When free-standing monolayer 1H-MoS2 at 2% biaxial tension with two S vacancies, one in each face and as close as possible, plus one adsorbed Na atom (where it lands) is calculated with r²SCAN+rVV10, the shortest Na–S interatomic distance is 3.12 angstrom.